DFT results

LuAl3 in P6_3/mmc, no. 194 / r²SCAN+D4 / density of states within about 0.2 eV of the Fermi level 0.389 states/eV per atom
orthorhombic CsPbBr3, (010) surface plane, d_slab = 4.5 Å / DFT-PBEsol / electron affinity 2.55 eV
1T-SnSe2 in P-3m1, no. 164, nanosheet, 3-layer-thick film / DFT-PBE / electron affinity 5.04 eV; vs observed: SnSe2 (P-3m1): electron affinity 5.18 eV (n-type)
Al2CS in R-3m, no. 166, (11-20) surface plane, d_slab = 8.0 Å / PET-OMAD-S (machine-learned potential) / surface energy 1.78 J/m²
TiNbC2 in R-3m, (10-10) surface, 5.4 Å film / DFT-PBEsol / mean distance to the nearest neighbour 2.011 Å / distance between the film's outermost nuclei 4.171 Å / shortest distance between two atoms 1.995 Å
Mn3FeTe4 in P-3m1, no. 164 / SevenNet-0 (machine-learned potential) / volume 21.5 Å³ per atom
alpha-TiO in C2/m, (100) surface, 12.3 Å film / DFT-PBEsol / density of states within about 0.2 eV of the Fermi level 0.614 states/eV per atom
As2S3 in P-1, sheet, 1 layer / HSE06@PBE / electron affinity 3.11 eV